Simulation summary

monoclinic HfO2 (P21/c, monoclinic), vanadium substituting for Hf, charge -2, spin 3/2, about C1 symmetry, nucleus: O with 3 Hf at 2.07 to 2.12 Å, 2.67 Å from the atom with the most spin / r²SCAN on HSE06 geometries / quadrupole coupling eQVzz/h of ¹⁷O: 1.88 MHz / net spin on the atom (in its Voronoi cell): 0.031 electrons
(101) surface of α-cristobalite SiO2 with 4.9 Q³ silanols per nm², reaction Y-O-H* + SiH(NMe2)3 → Y-O-SiH(NMe2)2* + HNMe2 (next cycle's ligand exchange; following O-H* + YCp3 → O-Y(C5H5)2* + CpH and then O-Y(C5H5)2* + H2O → O-Y(C5H5)(OH)* + CpH and then O-Y(C5H5)(OH)* + H2O → O-Y(OH)2* + CpH; the grafted Y is bonded to three O and one OH of the surface), cell area 1.63 nm² / r²SCAN+rVV10 (remark: a surface group had already gained or lost an atom, unlike in the equation; the reference surface relaxed to a lower form; the starting fragment isn't quite the equation's) / zero-point correction to the activation barrier (from the adsorbed state): -0.05 eV / zero-point correction to the transition-state energy (relative to the separated reactants): -0.04 eV / zero-point correction to the adsorption energy before reaction: 0.01 eV / zero-point correction to the reaction energy (from the separated reactants to the separated products): 0.04 eV